With PET-MAD-S 1.6 (machine-learned potential), we obtain for a neutral vacancy on the silicon sublattice (site 2 of 2) in orthorhombic PtPdSi2 (Pmn2_1, no. 31) (32-atom supercell, +1.6% in-plane biaxial strain, (001)-oriented in the ordered crystal's frame, pure-element reservoirs) a defect formation enthalpy ΔHf of 1.06 eV. Calculations on a neutral vacancy on the zinc sublattice (site 2 of 2) in orthorhombic ordered Mg0.25Zn0.75O (Amm2, no. 38) (32-atom supercell, elemental reference states) with DFT (r2SCAN) yield a defect formation enthalpy ΔHf of 6.14 eV. With DFT (PBEsol), we obtain for a neutral tellurium-on-antimony antisite defect in trigonal SbTe2 (P-3m1, no. 164) (Te-rich environment, 27 atoms per supercell) (remark: doubtful) a defect formation enthalpy ΔHf of -0.03 eV. With AM05, we obtain for a neutral arsenic-on-phosphorus antisite defect in orthorhombic InGa2PAs2 (Imm2, no. 44) (30-atom supercell, elemental reference states) (remark: doubtful: it includes the strain energy of another functional's geometry) a defect formation enthalpy ΔHf of 0.07 eV. With DFT (PBEsol), we obtain for a neutral yttrium-on-magnesium antisite defect (site 1 of 2) in C14 Mg2Y (Y-rich environment, 36 atoms per supercell) a defect formation enthalpy ΔHf of 0.25 eV. With BLYP, we obtain for a neutral vacancy on the zinc sublattice in orthorhombic Mg2CdZnO4 (Pmm2, no. 25) (32-atom supercell, elemental reference states) (remark: doubtful: it includes the strain energy of another functional's geometry) a defect formation enthalpy ΔHf of 3.40 eV. With DFT (PBE), we obtain for a neutral H interstitial in Nb5Sb4 (I4/m) (27-atom cell, from the pure elements) a defect formation enthalpy ΔHf of -0.37 eV. Calculations on neutral interstitial oxygen in tetragonal Al2AsPO8 (I-4, no. 82) (24-atom supercell, elemental reference states) with AM05 (remark: doubtful: it includes the strain energy of another functional's geometry) yield a defect formation enthalpy ΔHf of 1.81 eV. With r2SCAN+rVV10, we obtain for a neutral hafnium-on-tantalum antisite defect in trigonal HfTaSe4 (P-3m1, no. 164) (24-atom supercell, elemental reference states) (remark: doubtful: it includes the strain energy of another functional's geometry) a defect formation enthalpy ΔHf of -1.91 eV. Calculations on a neutral vacancy on the tin sublattice in cubic Sn3In (Pm-3m, no. 221) (In-rich environment, 32 atoms per supercell) with DFT (PBE) (remark: doubtful) yield a defect formation enthalpy ΔHf of 0.04 eV. With DFT (r2SCAN), we obtain for a neutral vacancy on the sulfur sublattice (next to 1 Cd, 2 Mg and 1 Zn) in monoclinic Cd2MgZnS3Te (Pm, no. 6) (32-atom supercell, elemental reference states) a defect formation enthalpy ΔHf of 3.82 eV. With DFT (PBEsol), we obtain for a neutral vacancy on the magnesium sublattice in monoclinic MgIn2 (C2/m, no. 12) (In-rich environment, 27 atoms per supercell) a defect formation enthalpy ΔHf of 0.53 eV. With PBEsol+D3(BJ), we obtain for a neutral Cs vacancy in CsI (Fm-3m) (32-atom cell, Cs-rich) (remark: doubtful: it includes the strain energy of another functional's geometry) a defect formation enthalpy ΔHf of 4.79 eV. With r2SCAN+D3(BJ), we obtain for a neutral vacancy on the sulfur sublattice (site 7 of 8) in trigonal NbW2MoS8 (P3m1, no. 156) (36-atom supercell, elemental reference states) a defect formation enthalpy ΔHf of 3.42 eV. With DFT (r2SCAN), we obtain for a neutral Ge vacancy (site 1 of 2) in R8 Ge (R-3) (32-atom cell, from the pure elements) (remark: doubtful: it includes the strain energy of another functional's geometry) a defect formation enthalpy ΔHf of 1.97 eV. Calculations on a neutral In vacancy in InGaPAs (P3m1) (36-atom cell, from the pure elements) with DFT-LDA (remark: doubtful: it includes the strain energy of another functional's geometry) yield a defect formation enthalpy ΔHf of 4.20 eV. Calculations on a neutral vacancy on the titanium sublattice (12-fold site) in tetragonal Ti5Te4 (I4/m, no. 87) (Te-rich environment, 27 atoms per supercell) with PET-OMAD-S (machine-learned potential) yield a defect formation enthalpy ΔHf of 0.58 eV. Calculations on a neutral H interstitial in LiF (I4/mmm) (under +0.5% of biaxial strain in the (001) plane, 32-atom cell, F-rich) with DFT (r2SCAN) (remark: doubtful: it includes the strain energy of another functional's geometry) yield a defect formation enthalpy ΔHf of 3.64 eV. Calculations on a neutral vacancy on the arsenic sublattice (site 1 of 5) in monoclinic ordered Ga0.8Al0.2As (Cm, no. 8) (30-atom supercell, elemental reference states) with DFT (PBE) (remark: doubtful) yield a defect formation enthalpy ΔHf of 3.21 eV. With DFT (PBEsol), we obtain for neutral oxygen at an interstitial site in PbFCl-type CaFBr (24-atom supercell, elemental reference states) a defect formation enthalpy ΔHf of 0.53 eV. With MS2, we obtain for neutral hydrogen at an interstitial site in cubic thorium hexaboride (Pm-3m, no. 221) (B-rich environment, 28 atoms per supercell) (remark: doubtful: it includes the strain energy of another functional's geometry) a defect formation enthalpy ΔHf of 0.98 eV. With DFT (PBE), we obtain for a neutral Br vacancy (6-fold site) in CsLiBr2 (P4/nmm) (32-atom cell, from the pure elements) a defect formation enthalpy ΔHf of 4.14 eV. With r2SCAN+rVV10, we obtain for a neutral vacancy on the selenium sublattice in hexagonal WMoSe2Te2 (P-6m2, no. 187) (24-atom supercell, elemental reference states) (remark: doubtful: it includes the strain energy of another functional's geometry) a defect formation enthalpy ΔHf of 3.60 eV. With r2SCAN+D3(BJ), we obtain for a neutral Cl-on-Br antisite in VBrCl (Cm) (36-atom cell, from the pure elements) (remark: doubtful: it includes the strain energy of another functional's geometry) a defect formation enthalpy ΔHf of -0.50 eV. Calculations on a neutral silicon-on-tin antisite defect in orthorhombic ordered Sn0.25Si0.75 (Cmcm, no. 63) (Si-rich environment, 32 atoms per supercell) with DFT-LDA (remark: doubtful: it includes the strain energy of another functional's geometry) yield a defect formation enthalpy ΔHf of 0.51 eV. Calculations on a neutral vacancy on the nitrogen sublattice (site 8 of 8) in monoclinic ordered Ge0.5Si2.5N4 (Pm, no. 6) (28-atom supercell, elemental reference states) with MACE-MPA-0+D3(BJ) (machine-learned potential) yield a defect formation enthalpy ΔHf of 3.98 eV. With PBEsol+D3(BJ), we obtain for a neutral bismuth-on-sulfur antisite defect in orthorhombic CuBiSCl2 (Cmcm, no. 63) (30-atom supercell, elemental reference states) (remark: doubtful: it includes the strain energy of another functional's geometry) a defect formation enthalpy ΔHf of 1.95 eV. With PET-OMAD-S (machine-learned potential), we obtain for a neutral indium-on-aluminum antisite defect (site 1 of 2) in monoclinic ScInAl2N4 (P2/m, no. 10) (32-atom supercell, elemental reference states) a defect formation enthalpy ΔHf of 3.80 eV. With SevenNet-0 (machine-learned potential), we obtain for neutral interstitial rubidium in tetragonal Rb2Ca2AsSb (P4mm, no. 99) (+1.5% biaxial (001) strain, 24-atom supercell, elemental reference states) a defect formation enthalpy ΔHf of 0.40 eV. Calculations on neutral interstitial oxygen in tetragonal iridium(IV) oxide (P4_2/mnm, no. 136) (Ir-rich environment, 24 atoms per supercell) with SevenNet-0 (machine-learned potential) yield a defect formation enthalpy ΔHf of 3.32 eV. With DFT (PBEsol), we obtain for a neutral vacancy on the lutetium sublattice (site 2 of 2) in cubic lutetium sesquioxide (Ia-3, no. 206) (O-rich environment, 40 atoms per supercell) (remark: doubtful) a defect formation enthalpy ΔHf of 4.08 eV. Calculations on a neutral vacancy on the oxygen sublattice (next to 3 Sn) in hexagonal Zn2Sn3O8 (P6_3mc, no. 186) (26-atom supercell, elemental reference states) with RPBE (remark: doubtful: it includes the strain energy of another functional's geometry) yield a defect formation enthalpy ΔHf of 3.15 eV.